Simulation summary

Compound; Symmetry; Functional; Reflectance at 450 nm [%]; Reflectance at 550 nm [%]; Reflectance at 633 nm [%]; Reflectance at 650 nm [%]
Ti3WC4; R-3m; r²SCAN; 45; 40; 40; 41
ScAgGa2; Pnma; r²SCAN; 58; 59; 58; 58
SrMg5In2; Immm; r²SCAN; 70; 68; 67; 67
La3Tl2Sn5; Cmmm; r²SCAN; 57; 60; 64; 65
La3Sb2Se; Immm; r2SCAN+rVV10; 34; 33; 32; 32
Ta3PdAg; I4mm; r²SCAN; 52; 56; 55; 56
NdRuSi2; P21/m; r²SCAN; 41; 44; 42; 42
Nb3AlB4; Pmmm; r²SCAN; 55; 51; 52; 53